Co (#194), cleavage along a (0001) plane doped with Zr at Co sites, 4.78 Zr per nm² or 1 per 4 primitive cells of the plane, neutral cell, cut between atomic planes 1.98 Å apart by r2SCAN on rescaled PBEsol geometries (remark: the same calculation in PBEsol missed its lab check) => change in relaxed work of separation per Zr atom (bulk-to-surface segregation energy, negative if embrittling) -1.17 eV, relative change in relaxed W_sep vs. the pure crystal -20.3 %
Al (#225), cleavage along a (111) plane doped with Zr at Al sites, 3.63 Zr per nm² or 1 per 4 primitive cells of the plane, neutral cell, cut between atomic planes 2.30 Å apart by PBEsol on rescaled r2SCAN geometries (remark: the same calculation in r2SCAN missed its lab check) => change in relaxed work of separation per Zr atom (bulk-to-surface segregation energy, negative if embrittling) 0.34 eV, relative change in relaxed W_sep vs. the pure crystal 10.1 %